Relaxed structures from a DFT study of the reaction Ga(CH3)3(g) + H* → Ga(CH3)2* + CH4(g) (exchange with a surface group; the two bonds swap partners) at a surface Ge atom on H-covered Ge(001)-2×1

They can include metastable forms and reference structures, such as a clean host or a free molecule. Learned potentials proposed many of the starting structures, and made any amorphous part.

A slab (C3GaGe112H57), relaxed in r2SCAN+rVV10 with the first 64 atoms held:
173
Lattice="16.001 0 0 0 16.001 0 0 0 27.5" pbc="T T F"
H 2 0.829 6
H 6 0.829 6
H 10.001 0.829 6
H 14.001 0.829 6
H 2 3.171 6
H 6 3.171 6
H 10.001 3.171 6
H 14.001 3.171 6
H 2 4.829 6
H 6 4.829 6
H 10.001 4.829 6
H 14.001 4.829 6
H 2 7.171 6
H 6 7.171 6
H 10.001 7.171 6
H 14.001 7.171 6
H 2 8.83 6
H 6 8.83 6
H 10.001 8.83 6
H 14.001 8.83 6
H 2 11.172 6
H 6 11.172 6
H 10.001 11.172 6
H 14.001 11.172 6
H 2 12.83 6
H 6 12.83 6
H 10.001 12.83 6
H 14.001 12.83 6
H 2 15.172 6
H 6 15.172 6
H 10.001 15.172 6
H 14.001 15.172 6
Ge 2 2 7
Ge 6 2 7
Ge 10.001 2 7
Ge 14.001 2 7
Ge 2 6 7
Ge 6 6 7
Ge 10.001 6 7
Ge 14.001 6 7
Ge 2 10.001 7
Ge 6 10.001 7
Ge 10.001 10.001 7
Ge 14.001 10.001 7
Ge 2 14.001 7
Ge 6 14.001 7
Ge 10.001 14.001 7
Ge 14.001 14.001 7
Ge 0 2 8.414
Ge 4 2 8.414
Ge 8.001 2 8.414
Ge 12.001 2 8.414
Ge 0 6 8.414
Ge 4 6 8.414
Ge 8.001 6 8.414
Ge 12.001 6 8.414
Ge 0 10.001 8.414
Ge 4 10.001 8.414
Ge 8.001 10.001 8.414
Ge 12.001 10.001 8.414
Ge 0 14.001 8.414
Ge 4 14.001 8.414
Ge 8.001 14.001 8.414
Ge 12.001 14.001 8.414
Ge 4.031 0 9.823
Ge 7.969 0 9.823
Ge 12.033 0.001 9.822
Ge 15.97 0 9.822
Ge 4.029 3.999 9.82
Ge 7.968 4 9.821
Ge 12.034 3.999 9.82
Ge 15.969 4 9.821
Ge 4.03 8.001 9.823
Ge 7.968 8.001 9.823
Ge 12.032 8.001 9.823
Ge 15.971 8.001 9.823
Ge 4.031 12 9.823
Ge 7.968 12 9.824
Ge 12.033 12 9.822
Ge 15.971 12 9.823
Ge 2 -0.001 11.15
Ge 10.001 0.002 11.148
Ge 1.999 3.999 11.148
Ge 10.003 3.995 11.143
Ge 10 8.003 11.15
Ge 10.001 12.002 11.149
Ge 2 8.002 11.152
Ge 2.001 11.999 11.152
Ge 6 0 11.321
Ge 14.001 0.001 11.319
Ge 5.998 3.997 11.316
Ge 14.001 3.999 11.319
Ge 5.999 8.004 11.322
Ge 14.001 8.001 11.32
Ge 5.998 12.001 11.322
Ge 14.001 12.001 11.32
Ge 2 1.999 12.512
Ge 10 2.001 12.513
Ge 1.999 5.999 12.51
Ge 10.007 5.996 12.501
Ge 2.005 10 12.519
Ge 10.002 10.004 12.517
Ge 2 14 12.513
Ge 10.003 14.003 12.509
Ge 5.999 2 12.783
Ge 14.001 2 12.783
Ge 5.991 5.998 12.774
Ge 14.002 5.998 12.779
Ge 5.993 10.003 12.79
Ge 14.003 10.001 12.783
Ge 5.998 14.001 12.783
Ge 14.002 14.002 12.78
Ge 8.114 5.983 14.045
Ge 0.118 1.999 14.071
Ge 3.881 1.999 14.072
Ge 8.117 2.002 14.073
Ge 11.882 2.001 14.073
Ge 0.117 5.998 14.069
Ge 3.878 5.998 14.071
Ge 11.885 5.996 14.067
Ge 0.118 10.001 14.072
Ge 3.881 10 14.092
Ge 8.115 10.022 14.077
Ge 11.886 10.006 14.075
Ge 0.117 14 14.071
Ge 3.88 13.997 14.075
Ge 8.12 14.004 14.064
Ge 11.885 14.003 14.068
Ge 0.752 -0.001 15.332
Ge 3.247 -0.002 15.333
Ge 8.753 0 15.331
Ge 11.248 0 15.332
Ge 0.752 3.999 15.332
Ge 3.247 3.999 15.333
Ge 8.751 4.003 15.335
Ge 11.246 4.001 15.334
Ge 0.748 7.998 15.331
Ge 3.243 7.992 15.339
Ge 8.77 7.992 15.271
Ge 11.263 7.998 15.331
Ge 0.749 12.001 15.334
Ge 3.244 12.004 15.346
Ge 8.76 12.018 15.34
Ge 11.254 12.007 15.337
H 6.141 10.007 16.552
H 8.21 7.899 16.721
H 0.214 -0.001 16.774
H 3.782 0 16.775
H 11.784 -0.001 16.774
H 0.214 4 16.774
H 3.784 4.002 16.775
H 8.206 4.022 16.773
H 11.783 4.006 16.776
H 0.205 7.994 16.77
H 3.769 7.966 16.783
H 11.766 7.991 16.783
H 0.205 12.002 16.773
H 3.771 12.015 16.789
H 8.226 12.042 16.778
H 11.795 12.01 16.777
H 8.215 15.996 16.772
C 6.123 10.031 17.647
H 9.726 10.267 17.887
H 6.217 11.078 17.945
H 5.144 9.665 17.964
Ga 7.576 8.924 18.399
H 6.351 6.659 18.526
C 9.348 9.711 18.749
H 10.083 8.95 19.016
C 7.117 7.152 19.127
H 7.986 6.496 19.193
H 9.281 10.422 19.578
H 6.713 7.269 20.138

A slab (C3GaGe112H57), relaxed in r2SCAN+rVV10 with the first 64 atoms held:
173
Lattice="16.001 0 0 0 16.001 0 0 0 27.5" pbc="T T F"
H 2 0.829 6
H 6 0.829 6
H 10.001 0.829 6
H 14.001 0.829 6
H 2 3.171 6
H 6 3.171 6
H 10.001 3.171 6
H 14.001 3.171 6
H 2 4.829 6
H 6 4.829 6
H 10.001 4.829 6
H 14.001 4.829 6
H 2 7.171 6
H 6 7.171 6
H 10.001 7.171 6
H 14.001 7.171 6
H 2 8.83 6
H 6 8.83 6
H 10.001 8.83 6
H 14.001 8.83 6
H 2 11.172 6
H 6 11.172 6
H 10.001 11.172 6
H 14.001 11.172 6
H 2 12.83 6
H 6 12.83 6
H 10.001 12.83 6
H 14.001 12.83 6
H 2 15.172 6
H 6 15.172 6
H 10.001 15.172 6
H 14.001 15.172 6
Ge 2 2 7
Ge 6 2 7
Ge 10.001 2 7
Ge 14.001 2 7
Ge 2 6 7
Ge 6 6 7
Ge 10.001 6 7
Ge 14.001 6 7
Ge 2 10.001 7
Ge 6 10.001 7
Ge 10.001 10.001 7
Ge 14.001 10.001 7
Ge 2 14.001 7
Ge 6 14.001 7
Ge 10.001 14.001 7
Ge 14.001 14.001 7
Ge 0 2 8.414
Ge 4 2 8.414
Ge 8.001 2 8.414
Ge 12.001 2 8.414
Ge 0 6 8.414
Ge 4 6 8.414
Ge 8.001 6 8.414
Ge 12.001 6 8.414
Ge 0 10.001 8.414
Ge 4 10.001 8.414
Ge 8.001 10.001 8.414
Ge 12.001 10.001 8.414
Ge 0 14.001 8.414
Ge 4 14.001 8.414
Ge 8.001 14.001 8.414
Ge 12.001 14.001 8.414
Ge 4.03 0 9.822
Ge 7.969 0 9.822
Ge 12.034 0 9.822
Ge 15.969 0 9.823
Ge 4.03 4 9.822
Ge 7.968 4 9.822
Ge 12.034 4 9.822
Ge 15.97 4 9.822
Ge 4.031 8 9.823
Ge 7.969 8.001 9.823
Ge 12.032 8 9.824
Ge 15.969 8.001 9.824
Ge 4.03 12.001 9.822
Ge 7.969 12.001 9.822
Ge 12.034 12.001 9.822
Ge 15.97 12.001 9.823
Ge 2 0 11.15
Ge 10.003 0 11.147
Ge 10.001 3.997 11.146
Ge 10.002 12.003 11.146
Ge 2 4 11.15
Ge 2 8.001 11.151
Ge 10 8.001 11.152
Ge 2 12 11.151
Ge 5.999 0 11.318
Ge 14 0 11.322
Ge 5.999 3.999 11.319
Ge 14.002 3.999 11.32
Ge 6 8.001 11.32
Ge 14 8 11.323
Ge 5.999 12.002 11.319
Ge 14.002 12.002 11.321
Ge 2 2 12.513
Ge 10.003 1.999 12.51
Ge 2 6 12.514
Ge 10.002 5.995 12.51
Ge 2 10 12.515
Ge 10.004 10.005 12.512
Ge 2 14.001 12.513
Ge 10.003 14.002 12.51
Ge 5.999 1.999 12.781
Ge 14 2 12.785
Ge 5.995 6 12.781
Ge 14.002 5.998 12.783
Ge 5.995 10.001 12.781
Ge 14.002 10.003 12.785
Ge 5.998 14.002 12.781
Ge 14 14 12.785
Ge 0.118 2 14.073
Ge 3.882 2 14.073
Ge 8.119 1.999 14.064
Ge 11.881 2 14.074
Ge 0.119 6 14.075
Ge 3.88 6.001 14.075
Ge 8.115 5.984 14.067
Ge 11.883 5.991 14.071
Ge 0.119 10.001 14.075
Ge 3.88 10 14.077
Ge 8.115 10.018 14.066
Ge 11.884 10.008 14.076
Ge 0.118 14.001 14.073
Ge 3.882 14.001 14.073
Ge 8.119 14.005 14.063
Ge 11.88 13.998 14.075
Ge 0.753 0 15.334
Ge 3.248 0 15.334
Ge 8.751 0.001 15.329
Ge 11.246 -0.001 15.333
Ge 0.753 3.999 15.335
Ge 3.248 3.999 15.335
Ge 8.751 3.991 15.338
Ge 11.246 3.997 15.344
Ge 0.754 8 15.337
Ge 3.25 8 15.34
Ge 8.775 8.002 15.287
Ge 11.271 7.998 15.328
Ge 0.752 12.001 15.336
Ge 3.248 12.001 15.337
Ge 8.748 12.013 15.336
Ge 11.245 12.003 15.347
H 8.164 8.001 16.722
H 0.217 -0.001 16.776
H 3.784 0.001 16.776
H 8.211 0 16.769
H 11.779 0 16.776
H 0.216 3.998 16.777
H 3.786 4 16.777
H 8.191 3.975 16.768
H 11.785 3.997 16.783
H 0.214 8 16.777
H 3.789 8.001 16.781
H 11.805 7.986 16.767
H 0.213 12.002 16.777
H 3.785 12.002 16.778
H 8.181 12.029 16.763
H 11.784 12.007 16.787
H 10.439 6.235 18.067
H 10.748 9.582 18.26
H 9.247 10.528 18.264
H 8.913 5.472 18.552
H 6.227 7.292 18.708
Ga 8.702 8.043 18.715
H 6.327 9.062 18.662
C 9.773 9.697 18.737
C 9.601 6.291 18.765
C 6.77 8.16 19.087
H 10.012 6.127 19.766
H 9.952 9.983 19.778
H 6.615 8.197 20.17

A slab (C2GaGe112H53), relaxed in r2SCAN+rVV10 with the first 64 atoms held:
168
Lattice="16.001 0 0 0 16.001 0 0 0 27.5" pbc="T T F"
H 2 0.829 6
H 6 0.829 6
H 10.001 0.829 6
H 14.001 0.829 6
H 2 3.171 6
H 6 3.171 6
H 10.001 3.171 6
H 14.001 3.171 6
H 2 4.829 6
H 6 4.829 6
H 10.001 4.829 6
H 14.001 4.829 6
H 2 7.171 6
H 6 7.171 6
H 10.001 7.171 6
H 14.001 7.171 6
H 2 8.83 6
H 6 8.83 6
H 10.001 8.83 6
H 14.001 8.83 6
H 2 11.172 6
H 6 11.172 6
H 10.001 11.172 6
H 14.001 11.172 6
H 2 12.83 6
H 6 12.83 6
H 10.001 12.83 6
H 14.001 12.83 6
H 2 15.172 6
H 6 15.172 6
H 10.001 15.172 6
H 14.001 15.172 6
Ge 2 2 7
Ge 6 2 7
Ge 10.001 2 7
Ge 14.001 2 7
Ge 2 6 7
Ge 6 6 7
Ge 10.001 6 7
Ge 14.001 6 7
Ge 2 10.001 7
Ge 6 10.001 7
Ge 10.001 10.001 7
Ge 14.001 10.001 7
Ge 2 14.001 7
Ge 6 14.001 7
Ge 10.001 14.001 7
Ge 14.001 14.001 7
Ge 0 2 8.414
Ge 4 2 8.414
Ge 8.001 2 8.414
Ge 12.001 2 8.414
Ge 0 6 8.414
Ge 4 6 8.414
Ge 8.001 6 8.414
Ge 12.001 6 8.414
Ge 0 10.001 8.414
Ge 4 10.001 8.414
Ge 8.001 10.001 8.414
Ge 12.001 10.001 8.414
Ge 0 14.001 8.414
Ge 4 14.001 8.414
Ge 8.001 14.001 8.414
Ge 12.001 14.001 8.414
Ge 4.031 0 9.822
Ge 7.969 0 9.822
Ge 12.032 0 9.822
Ge 15.969 0 9.823
Ge 4.032 4 9.822
Ge 7.97 4 9.822
Ge 12.033 3.999 9.821
Ge 15.97 4.001 9.824
Ge 4.032 8.001 9.822
Ge 7.969 8.001 9.822
Ge 12.032 8.001 9.821
Ge 15.969 8.001 9.823
Ge 4.033 12 9.823
Ge 7.97 12.001 9.823
Ge 12.031 12.001 9.823
Ge 15.968 12.001 9.822
Ge 2 0.001 11.149
Ge 10 0 11.149
Ge 2.001 4.001 11.149
Ge 10.003 3.998 11.146
Ge 2.001 8 11.149
Ge 10.002 8 11.147
Ge 2 12.002 11.148
Ge 10 12 11.151
Ge 5.999 0 11.319
Ge 14 0.001 11.321
Ge 6 4.001 11.319
Ge 14 4.001 11.322
Ge 5.999 8 11.319
Ge 14 8 11.32
Ge 6.002 11.999 11.322
Ge 13.999 12.001 11.321
Ge 2 2.001 12.513
Ge 9.999 2 12.511
Ge 2.002 6.001 12.514
Ge 10.004 5.999 12.505
Ge 1.999 10.002 12.51
Ge 10.001 9.997 12.513
Ge 1.999 14.002 12.511
Ge 10 14.001 12.511
Ge 6.001 2 12.78
Ge 13.999 2.001 12.784
Ge 6.006 6.001 12.781
Ge 13.997 6.002 12.785
Ge 6.006 9.997 12.784
Ge 13.996 10 12.783
Ge 6 14.001 12.78
Ge 13.998 14.001 12.784
Ge 0.118 2.002 14.072
Ge 3.883 2.001 14.071
Ge 8.117 2.002 14.071
Ge 11.88 2.002 14.073
Ge 0.117 6.001 14.071
Ge 3.887 6.001 14.073
Ge 8.126 6.027 14.058
Ge 11.876 6.006 14.074
Ge 0.116 10.003 14.069
Ge 3.884 10.002 14.067
Ge 8.124 9.973 14.077
Ge 11.877 9.999 14.076
Ge 0.117 14.002 14.071
Ge 3.882 14.002 14.07
Ge 8.116 14.001 14.069
Ge 11.88 14.001 14.074
Ge 0.752 0.001 15.332
Ge 3.248 0.001 15.331
Ge 8.75 0 15.331
Ge 11.245 0.001 15.333
Ge 0.754 4.002 15.333
Ge 3.25 4.001 15.334
Ge 8.743 4.015 15.315
Ge 11.239 4.004 15.329
Ge 0.749 8.003 15.33
Ge 3.244 8.004 15.328
Ge 11.222 8.004 15.337
Ge 0.752 12.002 15.331
Ge 3.247 12.002 15.33
Ge 8.745 11.993 15.321
Ge 11.241 12.001 15.333
Ge 8.714 7.986 15.415
H 0.218 -0.001 16.775
H 3.783 0.001 16.774
H 8.214 -0.001 16.774
H 11.779 0.001 16.776
H 0.219 4.002 16.776
H 3.786 4.001 16.777
H 8.214 4.012 16.762
H 11.771 4.003 16.773
H 0.218 8.003 16.774
H 3.773 8.015 16.773
H 11.792 8.001 16.769
H 0.219 12 16.774
H 3.784 12 16.773
H 8.211 12.011 16.767
H 11.773 12.001 16.777
H 5.958 6.115 16.972
Ga 7.682 7.92 17.618
C 6.337 6.527 17.908
H 6.801 5.712 18.471
H 5.501 6.906 18.499
H 8.32 10.208 18.553
C 8.243 9.206 18.978
H 9.237 8.933 19.341
H 7.559 9.226 19.827
